DFT results

compound, symmetry, case, method, remark, result
cubic AlCu, Pm3̄m, at 8 GPa, PBE, -, density of states within about 0.2 eV of the Fermi level 0.308 states/eV per atom
cubic RuSi₂, Fm3̄m, constrained to the CoSi₂ lattice, PBEsol, -, density of states within about 0.2 eV of the Fermi level 0.576 states/eV per atom; mean Fermi velocity 6.660 10⁵ m/s; elastic constant C11 346.0 GPa; elastic constant C12 385.0 GPa; elastic constant C44 -36.83 GPa
orthorhombic IrAuRuAl, Pmmm, at 9 GPa, PBE, -, density of states within about 0.2 eV of the Fermi level 0.758 states/eV per atom; mean Fermi velocity 4.165 10⁵ m/s
trigonal HfTiSSe₃, P3m1, "uniaxial [112̄0] strain of +1.5%, laterally clamped", PBE+D3(BJ), doubtful, density of states within about 0.2 eV of the Fermi level 0.149 states/eV per atom
CaSi2, I41/amd, -, PBEsol, -, density of states within about 0.2 eV of the Fermi level 0.261 states/eV per atom; energy relative to the R-3m structure 2.04 meV/atom
TiSnS₄, -, 2D sheet, LDA (VWN), -, density of states within about 0.2 eV of the Fermi level 0.151 states/eV per atom
orthorhombic RhCuAl₄, Cmmm, at 5 GPa, SCAN, -, density of states within about 0.2 eV of the Fermi level 0.379 states/eV per atom
B2 WMo, Pm3̄m, "uniaxial [111] strain of -4.5%, laterally clamped", LDA, -, "density of states within about 0.2 eV of the Fermi level 0.509 states/eV per atom; energy relative to the unstrained cell 53.07 meV/atom; uniaxial stress, positive in tension -26.17 GPa"
tetragonal Nb₆PtPd, P4/mmm, constrained to the W₆PtPd lattice, RPBE, -, density of states within about 0.2 eV of the Fermi level 1.174 states/eV per atom
tetragonal Sr₂ZrRuO₆, I4/m, -2% strain applied along the [001] axis, PBE, -, "density of states within about 0.2 eV of the Fermi level 0.266 states/eV per atom; spin polarisation near the Fermi level -97.72 %; largest spin moment on one atom 1.407 μB; energy relative to the unstrained cell 5.064 meV/atom; uniaxial stress, positive in tension -6.157 GPa"
orthorhombic Se, Pmma, under biaxial strain of +1.5% in the (001) plane, r²SCAN+D3(BJ), -, "density of states within about 0.2 eV of the Fermi level 0.465 states/eV per atom; mean Fermi velocity 10.19 10⁵ m/s; mean in-plane stress, positive in tension 2.112 GPa"
trigonal NbSn₂S₆, P3̄m1, at 3 GPa, vdW-DF-cx, -, density of states within about 0.2 eV of the Fermi level 0.259 states/eV per atom
hexagonal MoP, -, -0.8% strain applied along the [112̄0] axis, r2SCAN, -, density of states within about 0.2 eV of the Fermi level 0.371 states/eV per atom; mean Fermi velocity 6.437 10⁵ m/s
tetragonal BaZrIn₆, P4/mmm, -, PBE, -, density of states within about 0.2 eV of the Fermi level 0.487 states/eV per atom
orthorhombic Au₄CoIn₂Sn, Pmm2, constrained to the Au₄AgIn₂Sn lattice, PBEsol, -, density of states within about 0.2 eV of the Fermi level 0.896 states/eV per atom; spin polarisation near the Fermi level -61.60 %; largest spin moment on one atom 1.838 μB
Eu2GaAl3, R-3m, -, WC, doubtful, density of states within about 0.2 eV of the Fermi level 0.558 states/eV per atom; spin polarisation near the Fermi level 6.36 %